Simulation summary

With PBEsol, we obtain for Cu2AlGaSeTe3 in Cm, monoclinic a mixing enthalpy with respect to Cm Cu2Ga2SeTe3 and Cm Cu2Al2SeTe3 of -1.263 meV per atom.
With PBEsol+D3(BJ), we obtain for Cu4Al3GaSe2Te6 in P1, triclinic (remark: doubtful: it includes the strain energy of another functional's geometry) a mixing enthalpy with respect to Cm Cu2Ga2SeTe3 and Cm Cu2Al2SeTe3 of -0.951 meV per atom.
Calculations on Cu4AlGa3Se2Te6 in P1, triclinic with N12 (remark: doubtful: it includes the strain energy of another functional's geometry) yield a mixing enthalpy with respect to Cm Cu2Ga2SeTe3 and Cm Cu2Al2SeTe3 of 0.815 meV per atom.